Benchmark for TmCo12B6 (R-3m)

Lattice constant a
- measured: 9.435 Å (SrNi12B6 type, 298 K)
- calculated, DFT (PBE): 9.365 Å

Lattice constant c
- measured: 7.417 Å (SrNi12B6 type, 298 K)
- calculated, DFT (PBE): 7.38 Å